First-principles data

orthorhombic GeIn2SnSr3 (Imm2)
functional: SevenNet-l3i5 (machine-learned potential)
remark: without LO-TO splitting
ω_max(Γ): 161 cm-1